Simulation summary

[r²SCAN with HSE06 band edges] MgZn3S4 [P-43m], Mg on Zn's site, in the growth that favours it most: formation energy with Fermi level in mid gap = 0.07 eV
[r²SCAN+rVV10 with HSE06 band edges] cubic AsGa4Sb3 [P-43m, no. 215], antisite antimony on the gallium sublattice, in the growth regime where the defect forms most readily (remark: further charges may be stable): formation energy with Fermi level in mid gap = 1.44 eV
[r²SCAN with HSE06 band edges] monoclinic copper germanium sulphide [Cc, no. 9], vacant sulfur site, 4a site (0.38, 0.42, 0.12), most favorable growth conditions for the defect (remark: further charges may be stable): formation energy with Fermi level in mid gap = 1.20 eV
[r²SCAN with HSE06 band edges] Bi4Cu4S9 [Pnma], Bi vacancy, site 4c at 0.41 0.25 0.9, in the growth that favours it most (remark: further charges may be stable): formation energy with Fermi level in mid gap = 0.81 eV
[r²SCAN with HSE06 band edges] monoclinic CuLaSTe [P21/c, no. 14], substitutional nitrogen on the tellurium site, in the growth regime where the defect forms most readily: formation energy with Fermi level in mid gap = 3.15 eV
[r²SCAN with HSE06 band edges] trigonal yttrium oxide sulfide, oxygen self-interstitial, in the growth regime where the defect forms most readily: formation energy with Fermi level in mid gap = 1.22 eV
[r²SCAN with HSE06 band edges] triclinic Hf7O16Ti [P1, no. 1], vacant oxygen site, 1a site (0.36, 0.12, 0.3), most favorable growth conditions for the defect (remark: further charges may be stable): formation energy with Fermi level in mid gap = -0.32 eV
[r²SCAN with HSE06 band edges] Cu2HgGeSeS3 [Cm], N on S's site, site 2a at 0.89 0 0.75, in the growth that favours it most: formation energy with Fermi level in mid gap = 2.75 eV
[r²SCAN with HSE06 band edges] orthorhombic hafnium dioxide [Pca21, no. 29], hydrogen interstitial defect, in the growth regime where the defect forms most readily: formation energy with Fermi level in mid gap = 1.28 eV
[r²SCAN+rVV10 with HSE06 band edges] Li2In2SiSe6 [Cc], Al on Si's site, in the growth that favours it most: formation energy with Fermi level in mid gap = 0.61 eV
[r²SCAN with HSE06 band edges] orthorhombic calcium gallium sulfide [Fddd, no. 70], antisite sulfur on the gallium sublattice, Wyckoff position 32h (0.12, 0.26, 0.75), at the chemical potential limit most favourable to the defect: formation energy with Fermi level in mid gap = 2.17 eV
[r²SCAN with HSE06 band edges] Ru3Al2Si3 [P-1], Ru vacancy, site 2i at 0.37 0.03 0.23, in the growth that favours it most: formation energy with Fermi level in mid gap = 1.21 eV